DFT results

the reaction cyclo[C(C(CH2)(CH3))CHCHC(CH3)CHCH]* + O* → cyclo[C(C(CH)(CH3))CHCHC(CH3)CHCH]* + OH* on Ru(0001) | harmonic transition-state theory on rev-vdW-DF2 (remark: this method missed its lab check on barriers) | base-10 logarithm of the per-site forward rate constant in s⁻¹ at 200 °C and unit coverages -2.3 | base-10 logarithm of the per-site forward rate constant in s⁻¹ at 300 °C and unit coverages 0.5 | base-10 logarithm of the per-site forward rate constant in s⁻¹ at 400 °C and unit coverages 2.4 | log10 of the reverse rate constant in s⁻¹ at 300 °C, per site at unit coverages 4.3
reaction RuCl2(CO)3(g) + e⁻ → RuCl(CO)3⁺(g) + Cl(g) + 2e⁻ | ωB97M-V//ωB97X-D3(BJ) (remark: not checked against measurements) | minimum energy thermochemically required for the reaction at 0 K 10.94 eV
Ge solute at the Σ17 (530)[001] symmetrical tilt GB in bcc Mo, solute coverage of one atom per 0.87 nm² | PBEsol (remark: only its sign in r2SCAN was checked against measurements) | Rice-Wang change in work of separation per solute atom, solute at its most stable site on either fracture surface (negative if embrittling) -1.65 eV
bare Co(0001), S atom (in C4H4S; bonded to C, and to 2 Co of the surface) of reacted thiophene (rearranged), coverage 1.19 per nm² | RPBE ΔSCF on r²SCAN+rVV10 geometries (remark: not checked against measurements; other products may be lower) | core-level S 2p3/2 binding-energy shift (relative to S bonded to 2 C in gaseous thiophene, after adding the adsorbate-free surface's work function) -2.70 eV
reduced-density amorphous InGaZnO4 (ρ = 5.24 g cm⁻³), Zn atom (bonded to 4 O at 1.92 to 2.12 Å), defect-free quenched configuration #8 | r²SCAN with semicore states (remark: such values missed their lab check; a learned potential made the glass) | ⁶⁷Zn quadrupole coupling constant (C_Q) 37.4 MHz
amorphous phase of In-Ga-Zn-O with 4:1:1 cation stoichiometry, In atom (neighbours O at 2.05, 2.11, 2.15, 2.23, 2.30 and 2.62 Å; nearest metal Ga at 3.18 Å; 4.9 Å from the defect) at an O vacancy (charge +1; the missing O was bonded to 3 In and 1 Zn; nearest metals In at 2.2 Å, In at 2.3 Å, Zn at 2.6 Å, In at 2.6 Å and Ga at 3.3 Å) | r²SCAN (remark: a learned potential made the glass; it may ionize in a larger cell; this form is never the stable one in HSE06) | s-orbital spin population in the atom's PAW sphere 0.004 electrons | p-projected spin density integrated over the atomic PAW sphere 0.001 electrons | local d spin magnetization in the PAW sphere 0.000 electrons
breaking of the Hf-O bond by HF(aq) in hafnium silicate modeled as the cluster HfF3-OSi(OH)3, pathway with the entering group first bound to the metal, at 1 M etchant with 3 more explicit waters | ωB97M-V/SMD//B3LYP-D4 (remark: this method missed its lab check; includes the metal's uptake of water; the metal may hold too few waters; forms with a further bridge, which can be much lower, were left out) | ΔG of the reactant complex vs. separated reactants (25 °C) -79.9 kJ/mol | Gibbs free energy of the first transition state (Hf-F bond formation) relative to the separated reactants at 25 °C -43.7 kJ/mol | relative free energy ΔG of IM1 at 25 °C (bond still intact, new ligand other than water at the metal centre, separated reactants taken as zero) -44.4 kJ/mol | Gibbs free energy of the second intermediate (bond intact, new non-water ligand on the metal) relative to the separated reactants at 25 °C -82.1 kJ/mol | Gibbs free energy of the third intermediate (bond intact, new non-water ligand on the metal) relative to the separated reactants at 25 °C -92.7 kJ/mol | ΔG(TS4) vs. separated reactants (Hf–O cleavage, 25 °C) -72.2 kJ/mol
Si3Ge (space group P-4m2) in which B replaces 0.694% of the Si atoms (2.5×10²⁰ cm⁻³), ordered alloy, periodic array of neutral dopants, site beside 4 Si, at the undoped r2SCAN lattice, site symmetry -42m, no spin-orbit coupling | TASK on r²SCAN geometries (remark: the same calculation in HSE06 missed its lab check; another form is close in energy, and other methods may prefer it) | optical effective mass of the undoped host at the same hole concentration in the rigid-band approximation 0.286 m_e | rigid-band unscreened plasma energy of the pristine host at equal hole density 1.10 eV